{"formula": "amorphous InGaZnO_x (In/Ga/Zn molar ratio 2/1/2)", "case": "In atom (bonded to 5 O; 2.73 Å from the defect) at interstitial H (charge +1; as a hydroxyl; nearest metals In at 2.5 Å, In at 2.5 Å, In at 2.7 Å, Zn at 3.0 Å and In at 3.3 Å)", "xc": "r2SCAN meta-GGA", "remark": "not checked against measurements; a learned potential made the glass; without the cell's charged background, about 0.2 eV higher per unit of positive charge; with the core hole its sign may differ", "initial-state contribution to the In 1s binding energy shift from the average over In atoms in the defect-free film [eV]": -0.08, "initial-state ΔBE(In 1s) vs. the same atom without the defect [eV]": 0.16}
{"formula": "amorphous In-Zn oxide (In:Zn = 2:1)", "case": "In atom (bonded to 5 O; to 6 O without the defect; 2.67 Å from the defect) at an O vacancy (charge +2; the missing O was bonded to 2 In and 2 Zn; nearest metals Zn at 2.1 Å, In at 2.4 Å, Zn at 2.5 Å, In at 2.7 Å and In at 3.2 Å)", "xc": "r2SCAN meta-GGA", "remark": "not checked against measurements; a learned potential made the glass; without the cell's charged background, about 0.2 eV higher per unit of positive charge; with the core hole its sign may differ", "initial-state contribution to the In 1s binding energy shift from the average over In atoms in the defect-free film [eV]": 0.17, "initial-state ΔBE(In 1s) vs. the same atom without the defect [eV]": 0.44}